Computed values

Nb3Ir/a-Al2O3 by r2SCAN meta-GGA (remark: a learned potential made the glass) => work function Φ of the detached electrode 3.831 eV, unrelaxed W_sep 2.891 J/m²
largely disordered Pt3Sr/a-ZrO2, interfacial oxygen 7 nm⁻² by r2SCAN meta-GGA (remark: a learned potential made the glass) => work function Φ of the detached electrode 3.087 eV
crystalline VC on amorphous HfO2 with 2 O/nm² between them by r2SCAN meta-GGA (remark: a learned potential made the glass) => work function Φ of the detached electrode 5.436 eV, unrelaxed W_sep 2.252 J/m²
crystalline AgTi/a-HfSiO4, interfacial oxygen 2 nm⁻² by r2SCAN meta-GGA (remark: a learned potential made the glass) => work function Φ of the detached electrode 4.168 eV, unrelaxed W_sep 1.835 J/m²
crystalline Nb3ZrC4 on amorphous ZrO2 with 2 O/nm² between them by r2SCAN meta-GGA (remark: a learned potential made the glass) => work function Φ of the detached electrode 4.777 eV, unrelaxed W_sep 3.777 J/m²
crystalline HfWN2 on amorphous Al2O3 by r2SCAN meta-GGA (remark: a learned potential made the glass) => work function Φ of the detached electrode 4.382 eV, unrelaxed W_sep 1.206 J/m²
crystalline CdMo/a-HfSiO4, interfacial oxygen 4.5 nm⁻² by r2SCAN meta-GGA (remark: a learned potential made the glass) => work function Φ of the detached electrode 4.521 eV, unrelaxed W_sep 1.449 J/m²
crystalline HfTa/a-HfO2, interfacial oxygen 7 nm⁻² by r2SCAN meta-GGA (remark: a learned potential made the glass) => work function Φ of the detached electrode 4.322 eV, unrelaxed W_sep 3.422 J/m²
Ca3Ni/a-HfO2 by r2SCAN meta-GGA (remark: a learned potential made the glass) => work function Φ of the detached electrode 2.834 eV
largely disordered Ni3Pb/a-ZrO2, interfacial oxygen 7 nm⁻² by r2SCAN meta-GGA (remark: a learned potential made the glass) => work function Φ of the detached electrode 4.679 eV
Ru3Bi/a-HfO2 by r2SCAN meta-GGA (remark: a learned potential made the glass) => work function Φ of the detached electrode 4.067 eV, unrelaxed W_sep 0.204 J/m²
crystalline Hf3WC4/a-Al2O3, interfacial oxygen 4.5 nm⁻² by r2SCAN meta-GGA (remark: a learned potential made the glass) => work function Φ of the detached electrode 4.778 eV
crystalline HfMoC2/a-HfO2, interfacial oxygen 4.5 nm⁻² by r2SCAN meta-GGA (remark: a learned potential made the glass) => work function Φ of the detached electrode 5.099 eV
crystalline TaZr on amorphous Al2O3 with 2 O/nm² between them by r2SCAN meta-GGA (remark: a learned potential made the glass) => work function Φ of the detached electrode 4.090 eV, unrelaxed W_sep 3.285 J/m²
largely disordered W3La/a-ZrO2 by r2SCAN meta-GGA (remark: a learned potential made the glass) => work function Φ of the detached electrode 2.885 eV, unrelaxed W_sep 3.996 J/m²
largely disordered LaRe/a-ZrO2, interfacial oxygen 7 nm⁻² by r2SCAN meta-GGA (remark: a learned potential made the glass) => work function Φ of the detached electrode 2.830 eV
largely disordered AlHf/a-Al2O3, interfacial oxygen 4.5 nm⁻² by r2SCAN meta-GGA (remark: a learned potential made the glass) => work function Φ of the detached electrode 4.024 eV
Sb3Al/a-Al2O3 by r2SCAN meta-GGA (remark: a learned potential made the glass) => work function Φ of the detached electrode 4.350 eV, unrelaxed W_sep 0.977 J/m²
crystalline NbTiN2 on amorphous ZrO2 with 7 O/nm² between them by r2SCAN meta-GGA (remark: a learned potential made the glass) => work function Φ of the detached electrode 6.637 eV
BiCa on amorphous ZrO2 by r2SCAN meta-GGA (remark: a learned potential made the glass) => work function Φ of the detached electrode 2.953 eV, unrelaxed W_sep 2.021 J/m²
crystalline NbAlC2/a-HfO2, interfacial oxygen 7 nm⁻² by r2SCAN meta-GGA (remark: a learned potential made the glass) => work function Φ of the detached electrode 5.203 eV
largely disordered PbTi/a-Al2O3 by r2SCAN meta-GGA (remark: a learned potential made the glass) => work function Φ of the detached electrode 3.795 eV, unrelaxed W_sep 1.148 J/m²
crystalline W3ZrC4 on amorphous HfO2 with 4.5 O/nm² between them by r2SCAN meta-GGA (remark: a learned potential made the glass) => work function Φ of the detached electrode 5.046 eV
crystalline MoNbC2/a-HfO2, interfacial oxygen 4.5 nm⁻² by r2SCAN meta-GGA (remark: a learned potential made the glass) => work function Φ of the detached electrode 5.297 eV
CrFe on amorphous ZrO2 by r2SCAN meta-GGA (remark: a learned potential made the glass) => work function Φ of the detached electrode 4.249 eV, unrelaxed W_sep 3.143 J/m²
crystalline PtRe on amorphous HfO2 with 7 O/nm² between them by r2SCAN meta-GGA (remark: a learned potential made the glass) => work function Φ of the detached electrode 6.417 eV, unrelaxed W_sep 2.177 J/m²
largely disordered Ba3Ru on amorphous HfO2 with 2 O/nm² between them by r2SCAN meta-GGA (remark: a learned potential made the glass) => work function Φ of the detached electrode 2.527 eV, unrelaxed W_sep 2.767 J/m²
PdZr on amorphous Al2O3 by r2SCAN meta-GGA (remark: a learned potential made the glass) => work function Φ of the detached electrode 3.542 eV, unrelaxed W_sep 2.794 J/m²
Au3Mo on amorphous HfSiO4 by r2SCAN meta-GGA (remark: a learned potential made the glass) => work function Φ of the detached electrode 4.765 eV, unrelaxed W_sep 0.371 J/m²
crystalline RhW/a-Al2O3, interfacial oxygen 2 nm⁻² by r2SCAN meta-GGA (remark: a learned potential made the glass) => work function Φ of the detached electrode 5.191 eV, unrelaxed W_sep 2.177 J/m²
crystalline HfNbC2/a-Al2O3, interfacial oxygen 7 nm⁻² by r2SCAN meta-GGA (remark: a learned potential made the glass) => work function Φ of the detached electrode 4.940 eV
AlTc/a-HfO2 by r2SCAN meta-GGA (remark: a learned potential made the glass) => work function Φ of the detached electrode 4.178 eV, unrelaxed W_sep 2.354 J/m²